First-principles data

MoAg (Cmmm); PW91+SOC; computed VBM–CBM gap: 0.00 eV
MnCl2 (C2/m); rVV10; Hill shear modulus: 11.56 GPa; modulus of elasticity (Hill average): 30.15 GPa; largest on-site spin moment: 4.340 μB; polycrystalline Poisson's ratio ν (Hill average): 0.304
HfNiSn half-Heusler; r²SCAN; computed VBM–CBM gap: 0.48 eV; vs observed: band gap 0.22 eV (half-Heusler, approximate, undoped)
rock-salt ScN (Fm-3m), +3% biaxial strain in the (001) plane; PET-OMat-S (machine-learned potential); lowest ω_opt(Γ) (< 0 if imaginary): 163.5 cm⁻¹